First-principles data

BaMgAu2Zn in I-4m2, (100) surface, 4.3 Å film by HISS → DOS within ~0.2 eV of E_F 0.348 states/eV per atom
MoNbSi(001) slab in Pnma, 4.0 Å film by SCAN+rVV10 → DOS within ~0.2 eV of E_F 0.862 states/eV per atom
La8Al2Ge in C2/m, (010) surface, 7.8 Å film by r²SCAN → DOS within ~0.2 eV of E_F 1.113 states/eV per atom
Rh3ZrY2(10-10) slab in P-3m1, 4.1 Å film by r2SCAN+SOC → DOS within ~0.2 eV of E_F 0.962 states/eV per atom
TiVC in I-4m2, (100) surface, 6.2 Å film by r²SCAN → DOS within ~0.2 eV of E_F 0.687 states/eV per atom
ZrGe in Pnma, (001) surface, 8.1 Å film by HSEsol → DOS within ~0.2 eV of E_F 0.433 states/eV per atom
GaMg4Ba5, thin (110)-oriented layer, about 9 Å thick ({110} on the underlying cubic axes), with Al for the outermost Ga by r²SCAN → DOS within ~0.2 eV of E_F 0.999 states/eV per atom
PtNi2Cu5 in I4/mmm, (100) surface, 7.2 Å film by GGA-PBEsol → DOS within ~0.2 eV of E_F 1.001 states/eV per atom
ZrHfAsP(11-20) slab in R3m, 5.5 Å film by N12 → DOS within ~0.2 eV of E_F 0.545 states/eV per atom
InCu2Ag2(10-11) slab in R-3m, 7.5 Å film by DFT-LDA (remark: doubtful) → DOS within ~0.2 eV of E_F 0.343 states/eV per atom
Hf3Nb2C3N2 in I4/mmm, (110) surface, 9.0 Å film by r²SCAN → DOS within ~0.2 eV of E_F 0.269 states/eV per atom
rock-salt InSe in Fm-3m by r²SCAN → DOS within ~0.2 eV of E_F 0.486 states/eV per atom, Fermi velocity averaged over the Fermi surface 8.423 10⁵ m/s
Pt4NiCu5 in C2/m, (110) surface, 10.9 Å film by optPBE-vdW → DOS within ~0.2 eV of E_F 0.864 states/eV per atom, electron spin polarization in an energy window around E_F -19.22 %, largest on-site spin moment 0.431 μB
AgPtRu2(11-20) slab in R3m, 5.4 Å film by HSE → DOS within ~0.2 eV of E_F 0.704 states/eV per atom
Pt2CoZr(100) slab in I4/mmm, 7.8 Å film by HSE → DOS within ~0.2 eV of E_F 0.380 states/eV per atom, electron spin polarization in an energy window around E_F -31.22 %, largest on-site spin moment 2.206 μB
Cu4Au5, thin (001)-oriented layer, about 7 Å thick, with Ag for the outermost Au by GGA-PBEsol → DOS within ~0.2 eV of E_F 0.265 states/eV per atom
IrV2Ti(110) slab in F-43m, 6.4 Å film by r²SCAN → DOS within ~0.2 eV of E_F 1.189 states/eV per atom
Ni5ZrSc4(110) slab in P4/mmm, 4.4 Å film by GGA-PBEsol → DOS within ~0.2 eV of E_F 0.870 states/eV per atom
Ir4Ti4Zr5(101) slab in I4/m, 7.9 Å film by r²SCAN → DOS within ~0.2 eV of E_F 0.966 states/eV per atom
SrRhBi in P21/m by GGA-PBEsol → DOS within ~0.2 eV of E_F 0.532 states/eV per atom
SrMg5In2 in Immm, (010) surface, 4.3 Å film by r²SCAN (remark: doubtful) → DOS within ~0.2 eV of E_F 0.672 states/eV per atom
Cu2AuY3Mg3 in P-62m by GGA-PBEsol → DOS within ~0.2 eV of E_F 0.888 states/eV per atom, shear modulus (VRH average) 22.82 GPa, VRH-averaged elastic modulus E 61.61 GPa, elastic tensor component C11 92.72 GPa, elastic tensor component C12 50.91 GPa, elastic tensor component C13 61.71 GPa
RuY2F2 in I4/mmm by GGA-PBEsol → DOS within ~0.2 eV of E_F 0.218 states/eV per atom
InCu2Hf in Fm-3m by DFT-LDA → DOS within ~0.2 eV of E_F 0.332 states/eV per atom, Fermi velocity averaged over the Fermi surface 7.137 10⁵ m/s
WAlO4 in Cmmm, (010) surface, 13.3 Å film by HSE → DOS within ~0.2 eV of E_F 0.105 states/eV per atom
Hf5Se4 in I4/m by HSE → DOS within ~0.2 eV of E_F 0.321 states/eV per atom
Au2Sr4N in I4/mmm by r2SCAN+SOC → DOS within ~0.2 eV of E_F 0.478 states/eV per atom
palladium silicide (Pd2Si) in P4/nmm, (100)-oriented surface, 7.4 Å film by TM → DOS within ~0.2 eV of E_F 0.340 states/eV per atom
GaCu2PtSc4(10-10) slab in R-3m, 4.0 Å film by r2SCAN+SOC → DOS within ~0.2 eV of E_F 0.994 states/eV per atom
CuAu2Pd2(110) slab in C2/m, 7.1 Å film by optB88-vdW → DOS within ~0.2 eV of E_F 0.581 states/eV per atom
Pt3S2Se2Te2(110) slab in C2/m, 11.0 Å film by BEEF-vdW → DOS within ~0.2 eV of E_F 0.446 states/eV per atom
AgY4(101) slab in I4/mmm, 3.5 Å film by GGA-PBEsol → DOS within ~0.2 eV of E_F 2.252 states/eV per atom